Calculated properties

[r2SCAN meta-GGA] AgMg2InS4 (Cm), (001) surface: surface energy = 0.51 J/m²